Calculated properties

one-shot HSE06 on r2SCAN+rVV10 orbitals and geometries gives a free-standing (101) film of 8 cation layers cut from tetragonal (P42/nmc) Hf0.5Zr0.5O2 (indexed on a 3.6 × 3.6 × 5.2 Å cell, Hf and Zr in alternate planes, with 4 × (O replaced by 2 F) on each face per 45 Å² cell) (remark: not checked against measurements; the film left that phase as it relaxed, and what it became depends on the search) an excess energy per surface area (mean of both faces, relative to the crystal and free HF and H2O at 0 K) of -1.173 J/m², an energy relative to the bulk monoclinic (P21/c) phase and free HF and H2O at 0 K of -80.4 meV per cation and an energy change from the bare film (per O replaced by 2 F, taking up HF and giving off H2O, negative if favorable) of -1.654 eV.